compound, space group, system, theory, remark, "base-10 logarithm of the mass-action constant for pair formation at 100 °C (dilute solution, concentrations per host atom)", "base-10 logarithm of the mass-action constant for pair formation at 400 °C (dilute solution, concentrations per host atom)"
Cu, "Fm3̄m, #225", "pair of substitutional tantalum (replacing copper) and interstitial oxygen atoms, 108 atoms in the defect-free supercell", r2SCAN, "not checked against measurements; only an order of magnitude, with no vibrational entropy", 14.4, 8.3